DFT results

| Crystal | Method | Remark | Result |
|---|---|---|---|
| a single W adatom on one layer of pseudomorphic Au on W(110) | transition-state theory on PBEsol with r2SCAN+rVV10's prefactor | not checked against measurements; the adatom is metastable, as it's lower once it enters or rearranges the surface; functionals disagree on its spin; the added element's arrangement is assumed | rate per path of hopping in the easiest direction (25 °C) 6.2 s⁻¹; rate per path of hopping in the easiest direction (100 °C) 1300 s⁻¹; rate per path of hopping in the easiest direction (250 °C) 580000 s⁻¹; rate per path of hopping in the easiest direction (400 °C) 1.7e+07 s⁻¹ |
| isolated Ni adatom on H-covered Si(111) (H bound 1:1 to the top-layer Si atoms) | transition-state theory on rev-vdW-DF2 | the same calculation in r2SCAN+rVV10 missed its lab check on barriers; the adatom is metastable, as it's lower once it enters or rearranges the surface; it lies within the top layers, so is no ordinary adatom; the prefactor is assumed, and may be tenfold off; only a scale, as the barrier is under 3 kT | rate per path of hopping in the easiest direction (250 °C) 9.9e+11 s⁻¹; rate per path of hopping in the easiest direction (400 °C) 2.2e+12 s⁻¹ |
| single Cu adatom on the Cu_0.75Ga_0.25 surface alloy on Cu(100) (alloyed in the top layer only) | transition-state theory on PBEsol with r2SCAN+rVV10's prefactor | not checked against measurements; the added element's arrangement is assumed | rate per path of hopping in the easiest direction (25 °C) 320 s⁻¹; rate per path of hopping in the easiest direction (100 °C) 34000 s⁻¹; rate per path of hopping in the easiest direction (250 °C) 6.8e+06 s⁻¹; rate per path of hopping in the easiest direction (400 °C) 1.3e+08 s⁻¹ |
| a single Ru adatom on Ru(0001) with In in a quarter of its top layer | transition-state theory on r2SCAN+rVV10 with PBEsol's prefactor | not checked against measurements; the slab's magnetism may be an artefact; the added element's arrangement is assumed | rate per path of hopping in the easiest direction (25 °C) 7.2e-09 s⁻¹; rate per path of hopping in the easiest direction (100 °C) 0.00010 s⁻¹; rate per path of hopping in the easiest direction (250 °C) 5.6 s⁻¹; rate per path of hopping in the easiest direction (400 °C) 2400 s⁻¹ |
| single adatom of Co on Mo(110) with one quarter of its top-layer sites taken by W | transition-state theory on r2SCAN+rVV10 | not checked against measurements; functionals disagree on its spin; the added element's arrangement is assumed | rate per path of hopping in the easiest direction (25 °C) 6100 s⁻¹; rate per path of hopping in the easiest direction (100 °C) 340000 s⁻¹; rate per path of hopping in the easiest direction (250 °C) 3.2e+07 s⁻¹; rate per path of hopping in the easiest direction (400 °C) 4.1e+08 s⁻¹ |
| single Cu adatom on a (1×1) Cu monolayer on Ir(111) | transition-state theory on RPBE with r2SCAN+rVV10's prefactor | not checked against measurements; the added element's arrangement is assumed | rate per path of hopping in the easiest direction (25 °C) 6.7e+10 s⁻¹ |
| ruthenium adatom on platinum (100) | transition-state theory on RPBE with r2SCAN+rVV10's prefactor | the same calculation in r2SCAN+rVV10 missed its lab check on barriers | rate per path of hopping in the easiest direction (25 °C) 2.5e-07 s⁻¹; rate per path of hopping in the easiest direction (100 °C) 0.0017 s⁻¹; rate per path of hopping in the easiest direction (250 °C) 41 s⁻¹; rate per path of hopping in the easiest direction (400 °C) 11000 s⁻¹ |
| palladium adatom on cobalt (0001) | transition-state theory on RPBE | the same calculation in r2SCAN+rVV10 missed its lab check on barriers; only a scale, as the barrier is under 3 kT | rate per path of hopping in the easiest direction (250 °C) 1.7e+11 s⁻¹; rate per path of hopping in the easiest direction (400 °C) 2.9e+11 s⁻¹ |